Relaxed structures from a DFT study of interstitial O near the interface of amorphous Al2O3 on β-Ga2O3(-201)

They can include metastable forms and reference structures, such as a clean host or a free molecule. Learned potentials proposed many of the starting structures, and made any amorphous part.

A periodic cell (Al48Ga60O163), relaxed in r2SCAN:
271
Lattice="10.5862 0 0 0.3246 10.5813 0 0 0 25.3893" pbc="T T T"
Al 0.466 9.925 0.025
Ga 5.972 8.675 0.125
Ga 3.683 6.652 0.218
Ga 9.884 2.247 0.343
Ga 7.833 0.137 0.417
Ga 1.695 4.23 0.44
O 3.383 4.85 0.823
O 5.453 6.935 0.787
O 7.609 9.07 1.036
O 0.988 2.667 1.086
O 0.4 5.507 1.071
O 4.769 9.95 1.104
O 9.597 0.463 1.175
O 3.885 1.906 1.238
O 6.211 4.014 1.158
O 8.392 6.129 1.161
O 6.66 1.429 1.264
O 2.616 7.688 1.284
O 10.495 8.487 1.307
O 1.855 10.424 1.311
O 8.82 3.383 1.403
Ga 6.466 5.879 2.02
Ga 4.349 3.758 2.085
Ga 2.086 1.598 2.227
Ga 1.046 7.183 2.245
Ga 8.699 8.02 2.183
Ga 3.22 9.272 2.166
Ga 5.076 0.79 2.418
Ga 7.28 2.895 2.48
Ga 9.393 4.943 2.475
Ga 10.851 10.11 2.626
O 4.949 5.305 3.129
O 2.773 3.206 3.164
O 7.131 7.356 3.156
O 3.324 0.384 3.296
O 5.513 2.524 3.331
O 9.904 6.714 3.256
O 7.677 4.636 3.353
O 2.083 6.028 3.424
O 4.298 8.186 3.413
O 1.499 8.831 3.405
O 0.639 1.073 3.487
O 9.269 9.444 3.453
O 6.466 10.254 3.505
O 8.338 1.763 3.594
O 10.533 3.927 3.567
Ga 3.794 6.495 3.953
Ga 5.998 8.533 4.011
Ga 10.021 2.262 4.147
Ga 1.671 4.356 4.069
Ga 7.805 0.099 4.152
Ga 9.765 6.894 5.128
Ga 3.202 0.535 5.152
Ga 5.388 2.66 5.19
Ga 7.571 4.78 5.202
Ga 1.391 8.966 5.246
O 4.905 0.97 5.71
O 7.087 3.092 5.743
O 9.277 5.217 5.721
O 0.861 7.289 5.736
O 3.078 9.444 5.745
O 4.234 3.856 5.932
O 1.504 4.499 5.932
O 6.421 5.977 5.935
O 3.677 6.617 5.859
O 8.619 8.07 5.941
O 5.875 8.721 5.892
O 7.699 0.27 5.991
O 2.072 1.731 5.96
O 9.883 2.401 5.994
O 10.803 10.18 5.977
Ga 4.865 5.396 6.936
Ga 4.113 8.365 6.931
Ga 0.514 1.149 6.984
Ga 8.119 2.041 7.007
Ga 2.691 3.269 6.972
Ga 10.302 4.157 6.982
Ga 1.912 6.246 6.951
Ga 7.067 7.502 6.953
Ga 9.245 9.601 6.984
Ga 6.269 10.496 6.965
O 2.541 7.794 7.949
O 9.33 0.791 8
O 6.559 1.46 7.994
O 0.931 2.917 7.992
O 8.745 3.586 8.008
O 3.12 5.04 7.979
O 0.362 5.673 8.001
O 5.293 7.14 7.963
O 7.473 9.245 7.982
O 4.729 9.905 7.97
O 1.555 0.079 8.208
O 3.739 2.208 8.197
O 5.909 4.337 8.198
O 8.1 6.439 8.207
O 10.283 8.535 8.214
Ga 3.253 0.523 8.746
Ga 5.42 2.663 8.78
Ga 7.591 4.777 8.797
Ga 9.793 6.861 8.793
Ga 1.396 8.975 8.763
Ga 2.992 5.182 9.848
Ga 5.188 7.282 9.827
Ga 7.36 9.393 9.844
Ga 9.211 0.934 9.856
Ga 0.801 3.072 9.851
O 0.322 1.383 10.402
O 2.505 3.497 10.394
O 4.686 5.617 10.419
O 6.878 7.713 10.41
O 9.053 9.831 10.41
O 5.875 0.042 10.566
O 3.131 0.67 10.605
O 8.056 2.148 10.612
O 5.313 2.81 10.64
O 10.231 4.269 10.63
O 1.828 6.369 10.637
O 4.018 8.471 10.591
O 1.264 9.116 10.621
O 7.489 4.921 10.662
O 9.675 7.011 10.659
Ga 1.368 0.306 11.62
Ga 6.5 1.563 11.625
Ga 2.462 7.902 11.634
Ga 4.654 10.033 11.582
Ga 3.549 2.447 11.65
Ga 8.683 3.685 11.653
Ga 5.717 4.56 11.693
Ga 0.274 5.793 11.689
Ga 7.908 6.657 11.7
Ga 10.095 8.76 11.661
O 2.006 1.836 12.628
O 2.892 9.636 12.648
O 10.724 10.308 12.623
O 4.753 1.215 12.689
O 6.956 3.329 12.722
O 4.148 3.991 12.651
O 6.332 6.106 12.682
O 8.539 8.198 12.668
O 7.546 0.484 12.807
O 9.732 2.611 12.83
O 1.321 4.709 12.849
O 9.122 5.44 12.786
O 0.694 7.555 12.772
O 5.71 8.983 12.764
O 3.464 6.873 12.907
Ga 9.24 0.929 13.341
Ga 0.844 3.03 13.383
Ga 5.162 7.348 13.36
Ga 7.383 9.397 13.393
Ga 2.993 5.18 13.455
Al 2.815 9.752 14.42
Al 4.689 1.257 14.496
Al 6.922 3.39 14.521
Al 9.133 5.508 14.62
Al 0.577 7.651 14.588
O 4.467 10.203 14.916
O 6.33 1.771 14.974
O 1.322 0.261 15.141
O 8.572 3.872 15.098
O 0.193 5.989 15.116
O 2.183 8.251 15.139
O 9.112 0.992 15.178
O 0.768 2.919 15.209
O 5.707 4.525 15.186
O 5.338 7.505 15.183
O 7.289 9.533 15.229
O 2.917 5.081 15.261
O 3.562 2.353 15.352
O 7.971 6.635 15.387
O 9.998 8.755 15.393
Al 6.288 6.155 15.859
Al 1.904 1.734 15.992
Al 7.328 0.681 16.1
Al 4.128 3.945 16.126
Al 5.582 9.107 16.127
Al 9.677 2.723 16.202
Al 10.527 10.359 16.164
Al 1.411 5.17 16.441
Al 8.468 8.315 16.434
Al 2.372 8.321 16.944
O 5.668 0.162 17.045
O 0.117 1.377 17.124
O 7.984 2.223 17.068
O 10.543 4.171 17.17
O 3.975 9.076 17.234
O 8.75 10.188 17.224
O 1.532 6.795 17.339
O 6.792 8.152 17.315
O 2.731 4.199 17.428
O 5.455 5.87 17.438
O 1.067 9.461 17.444
O 2.622 1.055 17.54
O 6.808 5.207 17.506
O 5.137 3.329 17.72
O 9.322 7.185 17.702
Al 4.115 0.168 17.9
Al 6.965 3.241 18.151
Al 1.099 0.434 18.278
Al 8.231 5.968 18.385
Al 3.882 4.099 18.731
Al 0.358 7.416 18.69
Al 7.818 0.457 18.819
Al 10.242 4.092 18.887
O 8.469 4.243 18.862
Al 6.596 8.244 19.087
O 6.674 1.822 19.245
O 10.684 5.733 19.548
O 2.099 7.879 19.64
O 4.38 0.411 19.659
O 7.46 6.78 19.723
O 4.906 8.301 19.715
O 7.553 9.574 19.708
O 4.105 5.498 19.77
O 1.178 0.159 19.949
O 9.159 0.643 19.89
O 0.462 2.861 19.85
O 10.305 8.564 19.923
O 3.495 2.899 19.995
Al 3.595 7.139 20.147
Al 5.206 2.026 20.288
Al 1.948 3.052 20.808
Al 1.234 9.092 20.849
Al 4.411 9.683 20.79
Al 10.534 1.252 20.9
Al 9.061 9.572 20.874
O 5.819 3.692 20.971
Al 0.32 5.798 21.3
Al 5.02 5.271 21.37
Al 7.976 6.479 21.403
O 1.657 4.638 21.669
O 9.227 5.21 21.819
O 4.085 6.853 21.841
O 2.914 9.41 21.77
O 8.648 8.007 21.93
O 10.609 10.217 21.924
O 5.386 1.447 21.988
O 1.57 1.811 21.95
O 0.899 7.296 22.004
O 6.404 6.216 22.089
O 5.544 9.294 22.082
O 9.493 2.189 22.23
O 8.146 10.525 22.319
Al 6.161 0.043 22.748
Al 5.608 3.105 22.768
O 4.287 4.375 22.78
Al 5.481 7.627 22.837
Al 8.889 3.714 22.894
Al 9.263 0.628 23.213
Al 2.643 4.742 23.169
O 7.192 3.683 23.492
Al 3.103 9.395 23.56
Al 1.74 1.705 23.674
Al 0.979 7.351 23.735
Al 8.628 8.274 23.68
O 6.919 7.948 23.997
O 3.055 0.517 24.103
O 2.058 3.391 24.153
O 2.193 6.114 24.221
O 9.865 7.024 24.243
O 4.271 8.153 24.204
O 1.526 8.934 24.262
O 0.24 1.013 24.357
O 5.276 2.399 24.417
O 9.755 4.133 24.401
O 9.416 9.712 24.404
O 6.203 10.481 24.505
O 8.264 1.657 24.676
Al 4.49 0.955 25.148
Al 6.824 2.867 25.151
Al 9.583 5.639 25.297

A periodic cell (Al48Ga60O163), relaxed in r2SCAN:
271
Lattice="10.5862 0 0 0.3246 10.5813 0 0 0 25.3893" pbc="T T T"
Al 0.462 9.938 0.042
Ga 5.966 8.688 0.137
Ga 3.68 6.66 0.221
Ga 7.836 0.146 0.435
Ga 9.883 2.258 0.358
Ga 1.694 4.239 0.459
O 3.386 4.857 0.821
O 5.45 6.942 0.785
O 7.608 9.076 1.04
O 0.99 2.671 1.094
O 0.399 5.517 1.076
O 4.764 9.952 1.107
O 9.596 0.473 1.191
O 3.887 1.911 1.239
O 6.211 4.016 1.156
O 8.387 6.134 1.166
O 6.654 1.433 1.263
O 2.611 7.696 1.282
O 10.493 8.494 1.312
O 1.855 10.431 1.315
O 8.821 3.389 1.413
Ga 6.466 5.883 2.016
Ga 4.351 3.759 2.083
Ga 2.088 1.599 2.232
Ga 1.046 7.186 2.245
Ga 8.698 8.023 2.188
Ga 3.218 9.273 2.17
Ga 5.077 0.79 2.419
Ga 7.279 2.897 2.482
Ga 9.39 4.946 2.482
Ga 10.853 10.111 2.637
O 4.953 5.304 3.12
O 2.778 3.208 3.155
O 7.131 7.356 3.152
O 3.329 0.382 3.296
O 5.518 2.52 3.331
O 9.905 6.715 3.255
O 7.676 4.633 3.356
O 2.087 6.025 3.411
O 4.301 8.182 3.406
O 1.503 8.83 3.403
O 0.643 1.075 3.487
O 9.269 9.442 3.454
O 6.468 10.25 3.501
O 8.339 1.76 3.59
O 10.538 3.926 3.56
Ga 3.798 6.49 3.944
Ga 5.999 8.53 4.008
Ga 10.022 2.263 4.14
Ga 1.676 4.354 4.06
Ga 7.805 0.097 4.151
Ga 9.773 6.882 5.127
Ga 3.219 0.517 5.153
Ga 5.407 2.636 5.191
Ga 7.583 4.763 5.205
Ga 1.403 8.951 5.245
O 4.923 0.948 5.712
O 7.103 3.074 5.745
O 9.29 5.201 5.712
O 0.875 7.27 5.722
O 3.093 9.425 5.735
O 3.688 6.595 5.843
O 2.087 1.717 5.943
O 4.251 3.835 5.917
O 1.523 4.482 5.917
O 6.428 5.96 5.923
O 8.624 8.057 5.929
O 5.881 8.703 5.886
O 7.706 0.258 5.988
O 9.896 2.392 5.984
O 10.813 10.17 5.959
Ga 4.882 5.37 6.922
Ga 1.933 6.221 6.931
Ga 7.074 7.485 6.945
Ga 4.128 8.343 6.92
Ga 0.53 1.135 6.968
Ga 8.133 2.023 7.009
Ga 2.714 3.244 6.957
Ga 10.319 4.135 6.967
Ga 9.252 9.592 6.971
Ga 6.281 10.476 6.974
O 5.296 7.108 7.948
O 2.561 7.768 7.927
O 9.35 0.781 7.983
O 6.579 1.435 8.005
O 0.956 2.901 7.97
O 8.766 3.564 8.006
O 3.147 5.006 7.955
O 0.385 5.646 7.975
O 7.481 9.22 7.974
O 4.744 9.877 7.972
O 1.583 0.061 8.178
O 3.762 2.181 8.19
O 5.924 4.307 8.194
O 8.113 6.405 8.174
O 10.306 8.514 8.164
Ga 9.808 6.841 8.734
Ga 1.414 8.957 8.72
Ga 3.273 0.499 8.75
Ga 5.439 2.636 8.793
Ga 7.606 4.751 8.791
Ga 9.234 0.92 9.844
Ga 0.832 3.042 9.827
Ga 3.041 5.119 9.819
Ga 5.193 7.238 9.811
Ga 7.374 9.349 9.847
O 9.081 9.804 10.331
O 0.356 1.357 10.356
O 2.536 3.449 10.38
O 4.719 5.568 10.415
O 6.884 7.654 10.353
O 3.165 0.63 10.609
O 8.073 2.103 10.634
O 10.246 4.213 10.618
O 1.887 6.313 10.578
O 9.713 6.968 10.586
O 4.06 8.437 10.608
O 1.308 9.084 10.568
O 6.228 10.561 10.617
O 5.336 2.76 10.654
O 7.507 4.875 10.659
Ga 1.403 0.284 11.577
Ga 3.57 2.402 11.649
Ga 0.312 5.751 11.601
Ga 7.907 6.609 11.643
Ga 2.501 7.854 11.588
Ga 10.118 8.735 11.562
Ga 4.689 9.975 11.641
Ga 6.534 1.503 11.662
Ga 8.705 3.637 11.668
Ga 5.735 4.517 11.704
O 8.5 8.194 12.47
O 10.744 10.303 12.506
O 2.016 1.814 12.624
O 0.784 7.477 12.615
O 2.899 9.613 12.646
O 4.761 1.166 12.703
O 6.965 3.29 12.734
O 4.162 3.949 12.659
O 9.151 5.444 12.738
O 6.351 6.065 12.696
O 9.74 2.551 12.85
O 1.329 4.681 12.823
O 7.574 0.425 12.866
O 3.487 6.85 12.931
O 5.741 8.921 12.86
Ga 9.289 0.844 13.385
Ga 0.846 3.006 13.381
Ga 2.999 5.146 13.433
Ga 5.186 7.282 13.452
Ga 7.458 9.316 13.456
Al 0.682 7.577 14.388
O 9.887 8.716 14.414
Al 2.767 9.793 14.412
Al 4.669 1.222 14.503
Al 6.92 3.375 14.536
Al 9.147 5.564 14.554
O 4.439 10.166 14.922
O 6.295 1.76 14.975
O 8.572 3.943 15.023
O 0.212 6.014 15.075
O 2.127 8.291 15.137
O 1.308 0.318 15.154
O 9.092 0.994 15.223
O 0.745 2.978 15.224
O 5.678 4.519 15.202
O 3.534 2.341 15.338
O 2.893 5.09 15.252
O 7.997 6.698 15.348
O 5.336 7.379 15.317
O 7.286 9.47 15.313
Al 6.408 6.046 15.904
O 9.93 8.811 15.87
Al 1.87 1.775 15.999
Al 4.057 3.924 16.089
Al 7.267 0.743 16.167
Al 9.629 2.842 16.195
Al 5.516 9.084 16.158
Al 1.351 5.215 16.438
Al 10.4 10.515 16.392
Al 8.307 8.22 16.519
O 5.597 0.173 17.036
O 7.919 2.413 16.963
Al 2.264 8.399 16.952
O 0.091 1.498 17.193
O 10.456 4.259 17.183
O 3.897 9.1 17.249
O 1.453 6.854 17.348
O 2.626 4.222 17.421
O 6.882 5.289 17.419
O 6.678 8.13 17.403
O 8.661 10.398 17.365
O 1.048 9.599 17.511
O 2.615 1.137 17.564
O 5.062 3.54 17.664
O 9.23 7.191 17.791
Al 4.069 0.179 17.914
Al 6.939 3.438 18.071
Al 1.11 0.559 18.34
Al 8.149 5.936 18.43
Al 3.778 4.141 18.722
Al 0.294 7.413 18.735
Al 7.744 0.546 18.936
Al 10.199 4.119 18.917
O 8.439 4.255 19.001
O 6.6 1.938 19.153
Al 6.575 8.28 19.177
O 10.689 5.747 19.584
O 4.349 0.459 19.67
O 4.143 5.576 19.675
O 2.058 7.908 19.657
O 4.868 8.359 19.73
O 7.41 6.801 19.778
O 7.5 9.632 19.783
O 0.451 2.883 19.86
O 10.271 8.604 19.944
O 1.152 0.207 19.993
O 9.106 0.703 19.975
O 3.462 2.956 20
Al 3.566 7.186 20.138
Al 5.188 2.087 20.28
Al 1.921 3.083 20.834
Al 4.384 9.735 20.812
Al 10.512 1.285 20.947
Al 1.208 9.12 20.867
Al 9.041 9.602 20.92
O 5.795 3.73 20.973
Al 0.304 5.823 21.333
Al 5.005 5.306 21.353
Al 7.956 6.495 21.442
O 1.645 4.665 21.69
O 4.066 6.866 21.818
O 2.892 9.438 21.784
O 9.217 5.239 21.857
O 5.39 1.478 21.971
O 1.559 1.842 21.975
O 0.88 7.326 22.023
O 8.631 8.028 21.956
O 10.594 10.237 21.957
O 6.379 6.231 22.124
O 5.521 9.321 22.095
O 9.49 2.214 22.265
O 8.132 10.547 22.356
Al 6.143 0.07 22.758
Al 5.596 3.138 22.768
O 4.271 4.403 22.772
Al 5.46 7.648 22.847
Al 8.88 3.737 22.915
Al 9.25 0.65 23.246
Al 2.634 4.761 23.187
O 7.183 3.699 23.498
Al 3.089 9.412 23.573
Al 1.731 1.724 23.697
Al 8.614 8.293 23.706
Al 0.967 7.372 23.754
O 6.903 7.971 24.006
O 3.046 0.533 24.111
O 2.054 3.409 24.169
O 2.184 6.135 24.229
O 4.252 8.159 24.201
O 9.854 7.041 24.26
O 1.516 8.953 24.276
O 0.234 1.029 24.376
O 5.264 2.415 24.41
O 9.751 4.145 24.418
O 9.409 9.728 24.427
O 6.186 10.499 24.51
O 8.259 1.67 24.689
Al 4.483 0.97 25.151
Al 6.814 2.872 25.151
Al 9.581 5.652 25.307

A periodic cell (Al48Ga60O163), relaxed in r2SCAN:
271
Lattice="10.5862 0 0 0.3246 10.5813 0 0 0 25.3893" pbc="T T T"
Al 0.463 9.936 0.034
Ga 5.97 8.68 0.131
Ga 3.68 6.656 0.219
Ga 7.832 0.141 0.424
Ga 9.882 2.254 0.351
Ga 1.692 4.235 0.45
O 3.381 4.854 0.83
O 5.449 6.938 0.79
O 7.606 9.074 1.045
O 0.986 2.671 1.095
O 0.398 5.513 1.08
O 4.766 9.948 1.109
O 9.594 0.467 1.187
O 3.884 1.908 1.241
O 6.21 4.014 1.162
O 8.387 6.129 1.169
O 6.654 1.427 1.269
O 2.612 7.688 1.288
O 10.489 8.488 1.317
O 1.852 10.426 1.318
O 8.817 3.381 1.415
Ga 6.461 5.877 2.02
Ga 4.346 3.754 2.087
Ga 2.082 1.595 2.232
Ga 1.042 7.181 2.247
Ga 8.694 8.019 2.189
Ga 3.217 9.271 2.168
Ga 5.075 0.784 2.419
Ga 7.274 2.889 2.483
Ga 9.385 4.94 2.482
Ga 10.845 10.105 2.633
O 4.947 5.3 3.129
O 2.77 3.202 3.166
O 7.127 7.351 3.16
O 3.322 0.38 3.297
O 5.509 2.517 3.335
O 9.897 6.709 3.264
O 7.67 4.628 3.36
O 2.076 6.023 3.424
O 4.294 8.182 3.415
O 1.494 8.825 3.409
O 0.635 1.067 3.493
O 9.264 9.437 3.464
O 6.46 10.248 3.513
O 8.33 1.755 3.601
O 10.525 3.92 3.573
Ga 3.789 6.488 3.945
Ga 5.993 8.526 4.015
Ga 10.014 2.254 4.148
Ga 1.664 4.35 4.066
Ga 7.799 0.091 4.16
Ga 9.755 6.878 5.134
Ga 3.199 0.521 5.152
Ga 5.384 2.64 5.192
Ga 7.565 4.759 5.206
Ga 1.387 8.95 5.247
O 4.901 0.952 5.718
O 9.269 5.201 5.728
O 0.852 7.275 5.739
O 3.075 9.43 5.743
O 7.081 3.072 5.752
O 3.675 6.6 5.848
O 4.225 3.839 5.92
O 1.492 4.487 5.928
O 6.422 5.958 5.942
O 5.874 8.705 5.898
O 7.692 0.249 6.001
O 2.064 1.716 5.955
O 9.873 2.376 5.996
O 8.614 8.051 5.957
O 10.797 10.156 5.987
Ga 4.856 5.378 6.923
Ga 1.903 6.225 6.944
Ga 4.113 8.344 6.921
Ga 0.507 1.133 6.982
Ga 8.113 2.011 7.012
Ga 2.683 3.252 6.962
Ga 10.296 4.139 6.98
Ga 7.062 7.482 6.965
Ga 9.239 9.579 6.997
Ga 6.264 10.475 6.976
O 2.543 7.769 7.932
O 9.319 0.758 8.013
O 6.552 1.436 8.007
O 0.922 2.902 7.982
O 8.745 3.554 8.006
O 3.11 5.015 7.961
O 0.352 5.656 8.008
O 5.283 7.114 7.956
O 7.47 9.221 8.003
O 4.724 9.882 7.974
O 1.555 0.061 8.194
O 3.732 2.191 8.187
O 5.898 4.312 8.185
O 8.1 6.414 8.221
O 10.278 8.516 8.236
Ga 3.248 0.508 8.736
Ga 1.407 8.952 8.738
Ga 5.408 2.644 8.776
Ga 7.583 4.743 8.77
Ga 9.79 6.841 8.816
Ga 0.778 3.062 9.841
Ga 2.967 5.146 9.828
Ga 5.151 7.237 9.819
Ga 9.202 0.891 9.871
Ga 7.349 9.341 9.87
O 0.317 1.367 10.379
O 2.489 3.464 10.381
O 4.664 5.564 10.396
O 6.844 7.652 10.392
O 9.037 9.789 10.463
O 3.133 0.659 10.596
O 8.037 2.098 10.617
O 5.291 2.77 10.639
O 10.207 4.256 10.624
O 7.47 4.845 10.636
O 1.815 6.343 10.6
O 3.994 8.441 10.569
O 1.302 9.106 10.588
O 6.191 10.556 10.618
O 9.636 7.029 10.699
Ga 1.399 0.326 11.604
Ga 6.482 1.532 11.64
Ga 7.839 6.506 11.615
Ga 10.243 8.776 11.588
Ga 4.609 9.987 11.592
Ga 3.532 2.423 11.651
Ga 8.676 3.626 11.657
Ga 5.657 4.496 11.695
Ga 0.277 5.784 11.692
Ga 2.497 7.849 11.656
O 2.007 1.833 12.635
O 2.89 9.639 12.64
O 10.806 10.345 12.6
O 4.745 1.184 12.706
O 6.93 3.284 12.722
O 4.11 3.943 12.67
O 6.281 6.001 12.667
O 0.877 7.504 12.733
O 7.538 0.44 12.812
O 9.71 2.553 12.83
O 1.297 4.669 12.835
O 9.114 5.433 12.755
O 7.947 7.986 12.817
O 5.55 8.929 12.842
O 3.51 6.812 12.911
O 9.283 8.377 13.174
Ga 9.248 0.851 13.366
Ga 0.813 2.998 13.388
Ga 2.954 5.156 13.456
Ga 5.185 7.239 13.468
Ga 7.148 9.506 13.487
Al 2.789 9.765 14.415
Al 4.646 1.251 14.514
Al 6.89 3.393 14.528
Al 0.501 7.702 14.539
Al 9.136 5.528 14.586
O 4.446 10.191 14.947
O 6.288 1.77 14.988
O 8.55 3.9 15.046
O 0.185 6.019 15.082
O 2.135 8.275 15.127
O 1.308 0.283 15.152
O 9.084 0.982 15.195
O 0.729 2.941 15.216
O 5.675 4.549 15.214
O 2.879 5.082 15.265
O 5.357 7.394 15.311
O 7.242 9.542 15.302
O 3.516 2.35 15.355
O 8.029 6.689 15.363
O 10.03 8.772 15.552
Al 6.442 6.087 15.941
Al 1.854 1.75 16.016
Al 7.292 0.714 16.149
Al 4.059 3.93 16.104
Al 9.636 2.772 16.201
Al 5.552 9.08 16.194
Al 10.495 10.39 16.23
Al 1.354 5.21 16.434
Al 8.478 8.296 16.469
Al 2.314 8.354 16.929
O 7.956 2.317 17.028
O 5.628 0.161 17.086
O 0.103 1.419 17.141
O 10.476 4.216 17.175
O 1.5 6.823 17.346
O 3.935 9.073 17.255
O 8.701 10.256 17.283
O 2.644 4.212 17.431
O 6.916 5.264 17.421
O 6.746 8.101 17.359
O 1.065 9.516 17.488
O 2.608 1.09 17.564
O 5.085 3.526 17.669
O 9.305 7.197 17.751
Al 4.077 0.166 17.928
Al 6.968 3.42 18.09
Al 1.087 0.483 18.311
Al 8.205 5.945 18.388
Al 3.802 4.126 18.727
Al 0.338 7.427 18.712
Al 7.778 0.527 18.861
Al 10.226 4.112 18.911
O 8.47 4.256 18.992
Al 6.617 8.27 19.133
O 6.625 1.921 19.169
O 10.716 5.745 19.567
O 4.359 0.45 19.68
O 4.172 5.565 19.673
O 7.465 6.802 19.744
O 2.089 7.901 19.657
O 4.91 8.345 19.721
O 7.531 9.627 19.744
O 9.133 0.689 19.922
O 0.466 2.874 19.856
O 10.296 8.592 19.941
O 1.165 0.188 19.977
O 3.485 2.946 20.006
Al 3.599 7.177 20.126
Al 5.212 2.07 20.283
Al 1.938 3.069 20.826
Al 4.406 9.716 20.807
Al 10.523 1.278 20.92
Al 1.228 9.111 20.862
Al 9.055 9.6 20.89
O 5.814 3.72 20.978
Al 5.028 5.299 21.348
Al 0.327 5.819 21.316
Al 7.982 6.493 21.413
O 1.663 4.656 21.683
O 9.239 5.237 21.849
O 4.086 6.862 21.812
O 2.91 9.43 21.782
O 8.643 8.028 21.943
O 10.601 10.24 21.942
O 5.399 1.474 21.981
O 1.57 1.83 21.968
O 0.898 7.318 22.02
O 6.405 6.234 22.097
O 5.538 9.315 22.096
O 9.496 2.21 22.251
O 8.143 10.546 22.338
Al 6.157 0.066 22.755
Al 5.609 3.134 22.769
O 4.29 4.406 22.776
Al 5.48 7.639 22.837
Al 8.892 3.736 22.905
Al 9.26 0.645 23.228
Al 2.648 4.755 23.18
O 7.195 3.701 23.5
Al 3.101 9.406 23.569
Al 1.739 1.717 23.688
Al 0.976 7.365 23.749
Al 8.624 8.287 23.691
O 6.915 7.96 24.005
O 3.054 0.527 24.112
O 2.063 3.402 24.165
O 2.192 6.126 24.229
O 4.265 8.153 24.201
O 9.863 7.037 24.257
O 1.525 8.947 24.275
O 0.239 1.025 24.371
O 5.273 2.415 24.415
O 9.756 4.14 24.419
O 9.413 9.724 24.418
O 6.199 10.495 24.511
O 8.261 1.667 24.687
Al 4.491 0.969 25.149
Al 6.823 2.877 25.151
Al 9.582 5.65 25.306
